Calculated properties

rev-vdW-DF2 run on reaction star-C4* → CCC* + C* on Ru/Si-terminated CsCl-type RuSi(110), star-C4: three bare carbon atoms around a fourth (remark: this method missed its lab check) finished: activation barrier from the adsorbed reactant = 1.22 eV
HSE06 on r²SCAN geometries run on amorphous In-Ga-Zn-O (In:Ga:Zn = 1:3:2), Zn atom (neighbours O at 1.92, 1.96, 2.03 and 2.49 Å; nearest metal Ga at 2.82 Å; 1.78 Å from the defect) at an O vacancy (charge +1; the missing O was bonded to 1 In, 1 Ga and 2 Zn; nearest metals Ga at 1.6 Å, Zn at 1.8 Å, In at 2.6 Å, Zn at 2.8 Å and Ga at 3.4 Å) (remark: a learned potential made the glass; this form is never the stable one in HSE06) finished: net s spin on the atom (in its PAW sphere) = 0.019 electrons, net p spin on the atom (in its PAW sphere) = 0.023 electrons, net d spin on the atom (in its PAW sphere) = 0.008 electrons
G0W0@r²SCAN + r²SCAN relaxation energies run on trigonal yttrium oxide fluoride, carbon substitutional on yttrium (remark: the host's gap may be too narrow; not converged with the cell's size; not checked against measurements) finished: transition level above valence band (+1/-1) = 5.03 eV
PBEsol on HSE06 geometries run on c-elemental silicon, interstitial platinum atom, charge +1, spin 1/2, about C2h symmetry, nucleus: Si with 4 Si at 2.32 to 2.37 Å, 3.91 Å from the atom with the most spin, mean of 4 alike (remark: probably depends on the cell's size; the isotropic part lacks core polarization) finished: isotropic ²⁹Si hyperfine coupling a = -0.99 MHz, axial ²⁹Si hyperfine coupling b (A∥ = a + 2b) = -1.76 MHz
ωB97M-V//ωB97X-D3(BJ) run on gas-phase electron-impact dissociative ionization Zr(CF3)Cl3 + e⁻ → CF3⁺ + ZrCl3 + 2e⁻ (remark: not checked against measurements) finished: thermochemical threshold energy at 0 K = 11.74 eV
HSE06 hybrid DFT run on amorphous gallium zinc oxide (Ga:Zn = 1:5 in atomic ratio) with interstitial fluorine, fluoride site in the -1 state, F bound to 2 Zn (1.95, 2.08 Å), E_F at the CB edge, ref. ½F2 (remark: a learned potential made the glass; not checked against measurements; one site in one model) finished: formation energy (charge -1) = -3.87 eV
r2SCAN meta-GGA run on InGaZnO4 with an amorphous structure, Ga atom (with a share of the trapped electrons; neighbours O at 1.90, 1.93 and 1.94 Å; nearest metal Zn at 2.49 Å; 3.8 Å from the defect) at an O vacancy (charge 0; the missing O was bonded to 2 Ga and 1 Zn; nearest metals Ga at 2.3 Å, Zn at 2.7 Å, Ga at 3.1 Å, Ga at 3.2 Å and Zn at 3.5 Å) (remark: a learned potential made the glass; includes a lasting rearrangement of the glass) finished: gain of s electrons in the atom's sphere (relative to the same atom without the defect) = 0.10
transition-state theory on r²SCAN on r²SCAN+rVV10 geometries run on amorphous-phase HfSiO4, one H2O molecule (remark: not checked against measurements; a learned potential made the glass; for the intact gas, which may also react with the glass; uncertain by an order of magnitude or more; a real film may be far more permeable; in some cells a lower path may be missing, or the barrier is only a lower bound for its path, or the gas only turns or shifts at the saddle, or one of the path's saddles is unconfirmed, so the barrier may be too low) finished: log10 of the permeability in mol/(m s Pa) (dilute gas, 200 °C, median over 5 cells) = -22.6, log10 of the permeability in mol/(m s Pa) (dilute gas, 400 °C, median over 5 cells) = -20.6, log10 of the permeability in mol/(m s Pa) (dilute gas, 900 °C, median over 5 cells) = -18.4
r2SCAN meta-GGA run on tantalum disilicide [P6_222, hexagonal], interstitial titanium atom finished: Bader charge of Ti = 0.91 e, magnetic moment of Ti = 0.0 μB, relaxation volume = 20.8 Å³, shortest Ti-Si distance = 2.29 Å, shortest Ti-Ta distance = 2.55 Å
DFT-LDA run on monoclinic ZrO2 (P21/c) with 6.25% of its metal sites occupied by Sn and 3.12% of its O sites empty, the vacancies being uncompensated, relaxed lattice parameters and positions (zero stress), one Zr30Sn2O62 SQS, no configurational averaging (remark: not checked against measurements) finished: energy relative to the polar Pca21 phase = -21.8 meV per formula unit
r²SCAN+rVV10 run on polar Pca2₁ phase of ZrO2 doped with N on 3.12% of anion sites and compensated by vacancies on 1.56% of O sites, single-domain (001)-oriented film, +2% biaxial strain, Zr32O61N2 supercell, axis 1 along the long axis, axis 3 along the polarization referenced to fluorite (remark: not checked against measurements) finished: piezoelectric constant d33,f of a clamped film (along its normal) = -5.29 pm/V
DLPNO-CCSD(T)/CBS//B3LYP-D4 plus ωB97M-V/SMD solvation run on Si-N bond scission by aqueous HF in Si(NH2)2F-NHSiH3 (a model cluster for Si3N4), no further explicit waters, etchant at 1 mol/L, associative path (remark: this method missed its lab check; the change with temperature is unreliable; probably overstates the barrier, as another protonated group would leave first; ωB97M-V's Si-N barriers are far below those from measured etch rates) finished: log10 of the Eyring rate per bond in s⁻¹ (80 °C, 1 mol/L of etchant) = -6.9